DFT results

Formula, Symmetry, Theory, Electron band mass [m₀]
tetragonal Al3B2P5, "I-4m2, No. 119", SCAN, 0.36